r²SCAN run on SrRuIrAs2 in I-4m2 finished: density = 8.736 g/cm^3, mean NN distance = 2.619 Å, lattice parameter a = 4.109 Å, lattice parameter c = 11.95 Å, mean bond length between the Sr site and its 22 nearest neighbours = 3.677 Å
r²SCAN run on Co4Al4Si3Ge in I4mm finished: density = 5.225 g/cm^3, mean NN distance = 2.393 Å, lattice parameter a = 5.394 Å, lattice parameter c = 10.93 Å, mean bond length at the Ge site for 10-fold coordination = 2.605 Å, mean bond length at the Si site for 10-fold coordination = 2.563 Å